DFT results

1. 5-atom bismuth cluster supported on hydroxylated α-Al2O3(0001) bearing 15.3 bridging OH per square nanometre, most favorable lying-down configuration: r2SCAN+rVV10 (remark: the flat form isn't level) shortest Bi-Bi distance within the cluster 2.84 Å, shortest distance to a surface H atom 2.72 Å, net Bader charge on the cluster 0.11 e, net Hirshfeld spin moment on the cluster 0.9 μB, adhesion energy against the free cluster frozen in this shape (positive if bound) 1.19 eV